Calculated properties

Within PBEsol + SOC, BaAu2 [P6/mmm] is found to have an energy below which phonons contribute half of the electrical resistivity at 77 K of 5.7 meV.

Within r2SCAN, cubic TaRhGe [F-43m] (at 300 K) is found to have a median free path of the heat carriers of 75 nm, a v_median of heat-carrying phonons of 2.7 km s⁻¹ and a median lifetime of the phonons responsible for heat conduction of 21 ps.

orthorhombic Ru3Al2B2 [Cmmm] was studied in r2SCAN, where its F_vib including zero-point energy at 50 K equals 58 meV/atom, its F_vib including zero-point energy at 100 K equals 57 meV/atom, its F_vib including zero-point energy at 200 K equals 47 meV/atom, its F_vib including zero-point energy at 298 K equals 29 meV/atom, its F_vib including zero-point energy at 600 K equals -63 meV/atom and its F_vib including zero-point energy at 1000 K equals -242 meV/atom.

Within r2SCAN, tetragonal Ti2CN [P4/mmm] is found to have a maximum phonon energy of 91 meV.

Rb6Te2O9 [C2/c] was studied in r2SCAN, where its high-frequency dielectric constant equals 2.65, its ionic dielectric constant ε_ion equals 4.88, its RI equals 1.63, its Δn equals 0.022, its normal-incidence reflectivity from ε∞ equals 0.057 and its electronic polarizability equals 30.0 Å³ per formula unit.

Within r2SCAN, rhombohedral Sc(H2PO4)3 (scandium dihydrogen phosphate) [R3c] is found to have a largest thickness-shear coupling k² of 3.0 %, a largest effective e31 of a substrate-clamped film of 0.21 C/m² and a maximum energy harvesting figure of merit of 0.93 GPa.

Within r²SCAN+rVV10, hexagonal AlTe (aluminium monotelluride) [P6_3/mmc] (at 600 K) is found to have a third-order force as a percentage of the second-order force for classical thermal displacements of 25, a percentage share of four-phonon interactions in the scattering of heat-conducting phonons of 26 and a percentage of lattice thermal conductivity from wave-like tunnelling of 1.

monoclinic UBr2Cl2 [C2/m] was studied in r²SCAN+rVV10, where its average phonon frequency of the U atoms equals 101 cm⁻¹, its average phonon frequency of the Br atoms equals 100 cm⁻¹ and its average phonon frequency of the Cl atoms equals 174 cm⁻¹.

Within r2SCAN, monoclinic Sr3IrO6 [P2_1/c] (remark: without LO-TO splitting) is found to have a top zone-centre optical mode of 730 cm⁻¹.

Within HSE06 + SOC, mobile electrons in trigonal P2TeO6F2 [P-3] (remark: The electrons are so heavy that they may hop rather than move in bands, which the calculation assumes) is found to have a peak τ-scaled power factor σS²/τ at 300 K of 5.1 ×10¹⁰ W/(m K² s), a peak τ-scaled power factor σS²/τ at 600 K of 4.8 ×10¹⁰ W/(m K² s) and a peak τ-scaled power factor σS²/τ at 900 K of 3.7 ×10¹⁰ W/(m K² s).

Within r2SCAN, monoclinic Sr4LaO(BO3)3 [Cm] (remark: signs depend on the cell's orientation) is found to have an electronic part of the linear electro-optic coefficient r33 of 0.32 pm/V, an electronic part of the linear electro-optic coefficient r53 of 0.40 pm/V, an electronic part of the linear electro-optic coefficient r62 of -0.74 pm/V, an electronic part of the linear electro-optic coefficient r42 of -0.49 pm/V, an electronic part of the linear electro-optic coefficient r21 of -0.75 pm/V and an electronic part of the linear electro-optic coefficient r31 of 0.41 pm/V.

trigonal YAg2ScO4 [P-3m1] was studied in r2SCAN, where its u_rms of Ag along c at 298 K equals 0.076 angstrom, its rms thermal displacement of Ag atoms normal to the c axis at 298 K equals 0.148 angstrom, its u_rms of Y along c at 298 K equals 0.129 angstrom, its rms thermal displacement of Y atoms normal to the c axis at 298 K equals 0.065 angstrom, its u_rms of Sc along c at 298 K equals 0.090 angstrom and its rms thermal displacement of Sc atoms normal to the c axis at 298 K equals 0.075 angstrom.